Computed values

Formula & Space group & Functional & Result \\
\hline
lead scandium niobium oxide (Pb$_{2}$ScNbO$_{6}$) & Amm2, no. 38 & RPBE & hole eff. mass (directional harmonic avg.) 0.675 m_0 \\
stishovite (SiO2) & P42/mnm & MACE-MPA-0 (machine-learned potential) & total-energy difference E − E_P41212 205.8 meV per atom \\